Calculated properties

Bi3In5 [I4/mcm]; r²SCAN, from the optical spectrum; ω_p,intra: 4.17 eV
AlC4Ta3 [Pm-3m]; r²SCAN, from the optical spectrum; ω_p,intra: 6.49 eV
Zr5Ga4 [P63/mcm], wavelength: 1550, thickness: 10; PBEsol, from the optical spectrum; ω_p,intra: 2.73 eV
Hf3InN [Pm-3m]; r²SCAN, from the optical spectrum; ω_p,intra: 2.42 eV
Ga2Ir3Sr [P6/mmm]; r²SCAN, from the optical spectrum; ω_p,intra: 5.65 eV
Au2Mg3Tm [Pmc21]; r²SCAN, from the optical spectrum; ω_p,intra: 4.36 eV
Co8Pt3 [C2/m]; r²SCAN+rVV10, from the optical spectrum; ω_p,intra: 5.42 eV
Te2V [C2/m]; r²SCAN+rVV10, from the optical spectrum; ω_p,intra: 2.95 eV
Hf2ZnN [Cmcm]; r²SCAN, from the optical spectrum; ω_p,intra: 3.52 eV
SeTeTi [C2/m]; r²SCAN+D4, from the optical spectrum; ω_p,intra: 1.77 eV
Ni3Si [Pm-3m]; r²SCAN+rVV10, from the optical spectrum; ω_p,intra: 2.00 eV
Al4Fe5Si [C2/m], wavelength: 633, thickness: 10; r²SCAN, from the optical spectrum; ω_p,intra: 3.30 eV
ErZn2 [Imma], wavelength: 555, thickness: 200; PBEsol, from the optical spectrum; ω_p,intra: 4.35 eV
As4MgRh6 [P-6m2]; r²SCAN, from the optical spectrum; ω_p,intra: 2.84 eV
Te3Zr2 [C2/m]; r²SCAN, from the optical spectrum; ω_p,intra: 3.27 eV
N6YZr4 [Cmcm]; r²SCAN, from the optical spectrum; ω_p,intra: 2.81 eV
GaGePt [Pnma]; r²SCAN, from the optical spectrum; ω_p,intra: 6.15 eV
CsCl-type SnTe; r²SCAN, from the optical spectrum; ω_p,intra: 6.68 eV
NSc2Zn [P63/mmc]; r²SCAN, from the optical spectrum; ω_p,intra: 3.18 eV
Rh6Si4Sr [P-6m2]; r²SCAN, from the optical spectrum; ω_p,intra: 3.32 eV
Ho4GaSe3 [Pm-3m]; r²SCAN+rVV10, from the optical spectrum; ω_p,intra: 3.51 eV
Ti4SiC2 [Cmcm]; r²SCAN, from the optical spectrum; ω_p,intra: 3.29 eV
La8Ge5Te [I-4], wavelength: 633, thickness: 10; PBEsol, from the optical spectrum; ω_p,intra: 1.83 eV
Au12HgSn6 [R-3]; r²SCAN+rVV10, from the optical spectrum; ω_p,intra: 4.36 eV